First-principles data

intermetallic Ra5Ba (No. 65)
functional: r²SCAN
density: 4.91 g/cm³
energy above competing phases: 1 meV/atom
cohesive energy: 1.56 eV/atom
states at Fermi level: 0.99 per eV per atom

SnCs2GeBr6 (No. 11)
functional: r²SCAN
net moment: 0.00 μB/atom

MgNaSeCl (No. 26)
functional: r2SCAN, for one domain at 0 K
size of the longitudinal piezoelectric coefficient d along c: 23.4 pC/N

SnAsBr (No. 164)
functional: optB88-vdW
volume: 32.6 Å³/atom

intermetallic PtPb4 (No. 125)
functional: r2SCAN with the coupling to phonons
Sommerfeld coefficient γ in r2SCAN: 11.69 mJ/(mol K²)

Li2CuNbS4 (P31)
functional: an independent-particle absorption spectrum (r2SCAN, shifted to HSE06's gap)
birefringence at 589 nm: 0.026
refractive index at 589 nm: 2.24
computed height of the onset of absorption above the band gap: 0.20 eV

CuTiTe2 (P3m1)
functional: r2SCAN, from the Fermi surface
mean plasma frequency: 0.44 eV

VO2F (No. 9)
functional: HSE06
computed band gap: 3.32 eV